Simulation summary

Task: estimate the r²SCAN+rVV10 result for Ga2AlN3 (P3m1) (P3m1 order with 17% unlike pairs) (remark: doubtful: it includes the strain energy of another functional's geometry).
Answer: energy relative to the P3m1 order with 33% unlike pairs -0.705 meV/atom

Q: What does DFT (LDA) give for ordered Ga0.5Al0.5N (P3m1) (P3m1 configuration, 50% heteroatomic pairs)?
A: The energy relative to the P3m1 order with 33% unlike pairs is 0.132 meV/atom.